amorphous phase of InGaZnO4 (270 K/ps quench), O atom (neighbours Ga at 1.86 Å (which has 5 O), Ga at 1.86 Å (3 O), Ga at 2.16 Å (5 O); 3.13 Å from the defect) at an O vacancy (charge 0; the missing O was bonded to 1 In and 2 Ga; nearest metals Ga at 1.4 Å, Ga at 1.5 Å, In at 2.3 Å, In at 3.3 Å and In at 3.7 Å); HSE06 on r²SCAN geometries (remark: such values missed their lab check; a learned potential made the glass; includes a lasting rearrangement of the glass); ¹⁷O quadrupole coupling constant (C_Q): 6.05 MHz; asymmetry parameter η of the electric field gradient tensor: 0.62